First-principles data

Compound, Symmetry, Case, Functional, Remark, Result
orthorhombic SrBaSi, "Pnma, no. 62", -, BLYP, -, bulk elastic modulus 25 GPa
tetragonal PdTa, "P4/nmm, no. 129", "aluminum dopant on a palladium site (Al_{Pd}), 1 out of 16", r²SCAN, -, DOS near E_F (about ±0.4 eV) 0.642 states/eV per atom
MoTe2, -, "vanadium dopant on a molybdenum site in a sheet, 1 out of 12", r²SCAN, -, a-axis length 3.562 Å; vertical height h between the lowest and highest atoms 3.592 Å; mean dopant-site bond length (CN = 6) 2.686 Å; areal strain based on area per atom -0.011 %
tetragonal HgMgSi2P4, "I-4, no. 82", -, r²SCAN, -, VRH shear modulus G 41.41 GPa; VRH Young's modulus 106.3 GPa; elastic constant C11 125.1 GPa; elastic constant C12 59.70 GPa; elastic constant C13 65.79 GPa; elastic constant C33 107.6 GPa
tetragonal Fe2WV, "P4/mmm, no. 123", "(110) facet, film thickness 7.8 Å", PBEsol, -, average nearest-neighbor distance 2.392 Å; film thickness t from the outermost nuclear positions 6.143 Å; shortest interatomic distance 2.281 Å
orthorhombic Eu2OI2, "Ibam, no. 72", -, HSE06, -, calculated widest gap in the density of states around E_F 1.397 eV; calculated E_LUMO − E_HOMO 1.397 eV; largest single-site spin moment (m_max) 6.798 Bohr magnetons
rhombohedral SnSrS3, "R-3, no. 148", "antimony dopant on a tin site (Sb_{Sn}), 1 out of 6", PBEsol, "doubtful: the moment doesn't fit the electron count, so bands are partly filled on this k-mesh", net μ_spin per cell 0.875 Bohr magnetons; largest single-site spin moment (m_max) 0.132 Bohr magnetons
orthorhombic Mg2GeO4, "Pbam, no. 55", "(010) facet, film thickness 4.5 Å", HSE06, -, surface energy 1.50 J m-2
orthorhombic BiSn2Sr2, "Cmmm, no. 65", "(110) facet, film thickness 4.4 Å", PBEsol, -, surface energy 0.65 J m-2
orthorhombic Hf2BN, "Cmcm, no. 63", "(100) facet, film thickness 8.3 Å", r²SCAN+SOC, -, WF 3.92 eV
orthorhombic PdIrNb2Si2, "Pmc2_1, no. 26", -, r²SCAN+D3(BJ)-ATM, -, formation energy per atom -0.84 eV/atom
monoclinic InSbS, "C2/m, no. 12", "free-standing 2D crystal, 4-layer slab", rVV10, -, cleaving energy 0.39 J m-2